Computed values

PbSeO₃, two-dimensional (2D) nanosheet, +1.5% biaxial strain in its plane
functional: PBE0@PBE
ionization potential (IP): 7.2 eV

In2SeS, sheet, +2.4% biaxial strain in its plane
functional: PBEsol
remark: doubtful
ionization potential (IP): 6.2 eV

In₃GaTe₄, two-dimensional (2D) nanosheet, +3% biaxial strain in its plane
functional: PBE
ionization potential (IP): 5.3 eV

GaS, two-dimensional (2D) nanosheet
functional: PBEsol
ionization potential (IP): 6.3 eV

WMoS₄, two-dimensional (2D) nanosheet, +3% uniaxial strain in its plane, at right angles to a shortest lattice vector, other dimensions held
functional: PBEsol
ionization potential (IP): 5.8 eV

In₂Ga₂SSe₃, two-dimensional (2D) nanosheet, +4.8% biaxial strain in its plane
functional: PW91
remark: doubtful
ionization potential (IP): 5.9 eV

Al2TeSe, sheet
functional: PBE0@PBE
remark: doubtful
ionization potential (IP): 6.1 eV

GeSb2Se4, sheet, -1.5% biaxial strain in its plane
functional: rev-vdW-DF2
remark: doubtful
ionization potential (IP): 5.7 eV

MoS₂, two-dimensional (2D) nanosheet, +0.75% uniaxial strain along a shortest lattice vector
functional: revPBE
ionization potential (IP): 5.8 eV

SnO, two-dimensional (2D) nanosheet
functional: vdW-DF-cx
ionization potential (IP): 5.5 eV

InSe, two-dimensional (2D) nanosheet
functional: r²SCAN
ionization potential (IP): 6.2 eV

Bi2Te3, sheet
functional: PBEsol
ionization potential (IP): 5.3 eV

PbBrI, sheet
functional: PBE+D3(BJ)
remark: doubtful
ionization potential (IP): 6.5 eV

BiInSe₃, two-dimensional (2D) nanosheet
functional: r²SCAN
ionization potential (IP): 6.2 eV

Ga₂Te₂ClI, two-dimensional (2D) nanosheet, +3% biaxial strain in its plane
functional: PBEsol
remark: doubtful
ionization potential (IP): 6.3 eV

ScBiSb₂Te₆, two-dimensional (2D) nanosheet, +1% biaxial strain in its plane
functional: PBEsol
remark: doubtful
ionization potential (IP): 4.9 eV